Simulation summary

Hf4Zr3C2N5 in P1, neutral Hf vacancy (site 1 of 4), 42-atom cell
functional: PBEsol
DOS within ~0.4 eV of E_F: 0.229 states/eV per atom

BaPd4B in Pnma, neutral Ba vacancy, 24-atom cell
functional: MGGAC
DOS within ~0.4 eV of E_F: 0.290 states/eV per atom

Zr2PtGa2 in P4/mbm
functional: HSE06
DOS within ~0.4 eV of E_F: 0.277 states/eV per atom

Y2Co2Zn in P4/mbm, neutral yttrium on the zinc site (Y_Zn), supercell of 30 atoms
functional: r2SCAN
DOS within ~0.4 eV of E_F: 0.840 states/eV per atom

ZrPt6Ag in P4/mmm, zinc incorporated on the platinum sublattice (Zn_Pt) (next to 4 Ag and 8 Pt), x_Zn = 8.33%
functional: BEEF-vdW
DOS within ~0.4 eV of E_F: 0.677 states/eV per atom

ZrIn2Al in I4/mmm, Si substituting for Al, 1 in 9
functional: HSE06
DOS within ~0.4 eV of E_F: 0.235 states/eV per atom

Ti2Au in I4/mmm
functional: HSE06
DOS within ~0.4 eV of E_F: 0.391 states/eV per atom

BaFeCoP2 in I-4m2, neutral Ba vacancy, 25-atom cell
functional: HSE06
DOS within ~0.4 eV of E_F: 0.212 states/eV per atom

In8Te3Se2S3 in Cm, neutral indium on the tellurium site (In_Te) (site 1 of 3), supercell of 48 atoms
functional: r2SCAN
DOS within ~0.4 eV of E_F: 0.313 states/eV per atom

Lu3Pd4 in R-3, copper incorporated on the palladium sublattice (Cu_Pd) (site 2 of 3), site fraction 1/16
functional: r2SCAN
DOS within ~0.4 eV of E_F: 0.463 states/eV per atom

YNiP2 in I-4m2, selenium incorporated on the phosphorus sublattice (Se_P), site fraction 1/18
functional: r²SCAN+SOC
DOS within ~0.4 eV of E_F: 0.301 states/eV per atom

Zr2VCo3 in P63/mmc
functional: AM05
DOS within ~0.4 eV of E_F: 1.125 states/eV per atom

Nb5Se4 in I4/m, Zr substituting for Nb (12-fold site), 1 in 15
functional: MS-B86bl
DOS within ~0.4 eV of E_F: 0.541 states/eV per atom

TaWSe4 in P-6m2, molybdenum incorporated on the tungsten sublattice (Mo_W), site fraction 1/4
functional: LDA
DOS within ~0.4 eV of E_F: 0.379 states/eV per atom

CaAuZn2Ge in I4mm, neutral Zn vacancy, 25-atom cell
functional: HISS
DOS within ~0.4 eV of E_F: 0.304 states/eV per atom

PtCo2Ir2Al5 in Cm
functional: PBEsol
remark: doubtful: the cells may differ in a second way, such as a distortion that only some of them made, so their differences needn't come from the stated change
DOS within ~0.4 eV of E_F: 0.347 states/eV per atom

NaAlSi in P4/nmm
functional: WC
DOS within ~0.4 eV of E_F: 0.151 states/eV per atom

Au4In3Sn3 in P3m1, silver incorporated on the gold sublattice (Ag_Au) (site 1 of 4), site fraction 1/12
functional: r²SCAN+SOC
DOS within ~0.4 eV of E_F: 0.350 states/eV per atom

Ti3NbGe8 in C222, tungsten incorporated on the titanium sublattice (W_Ti) (site 2 of 2), site fraction 1/6
functional: PBEsol
DOS within ~0.4 eV of E_F: 0.390 states/eV per atom

NiCu5Al6 in Cmmm, neutral copper-site vacancy (V_Cu) (site 2 of 3), supercell of 36 atoms
functional: PBEsol
DOS within ~0.4 eV of E_F: 0.237 states/eV per atom

CdSe in Fm-3m, Ni substituting for Cd, 1 in 16
functional: HSE06
remark: doubtful: the average over energy may be far from the value at the Fermi level itself, and can even change the other way
DOS within ~0.4 eV of E_F: 0.078 states/eV per atom

Ti2Pd2Ni2InAl in P-4m2, silver incorporated on the palladium sublattice (Ag_Pd), site fraction 1/8
functional: PBEsol
DOS within ~0.4 eV of E_F: 0.745 states/eV per atom

DyTi2Ga4 in I4/mmm
functional: EV93
DOS within ~0.4 eV of E_F: 1.175 states/eV per atom
spin polarisation of the electronic states near the Fermi level: -31.01 %
largest atomic spin magnetic moment: 4.675 Bohr magnetons

Hf6VSb2 in P31m, neutral carbon interstitial defect (C_i), supercell of 27 atoms
functional: HSE06
DOS within ~0.4 eV of E_F: 0.524 states/eV per atom